| Crystal | Case | Theory | Remark | X-ray absorption cross-section σ at O K-edge peak 1 of 3 [Mb] | σ_abs at O K-edge peak 2 of 3 [Mb] | Absolute height of the 3rd of 3 oxygen K-edge absorption peaks [Mb] |
|---|---|---|---|---|---|---|
| InGaZnO4 (amorphous, low density, 5.24 g/cm³) | O atom (neighbours In at 2.11 Å (which has 6 O), In at 2.16 Å (5 O), In at 2.17 Å (6 O), In at 2.37 Å (6 O)), quenched structure 8, no defects, broadening of 1 eV, energy axis shifted so the ZnO peak matches experiment | r2SCAN with a full core hole | not checked against measurements; a learned potential made the glass | 1.37 | 1.03 | 0.38 |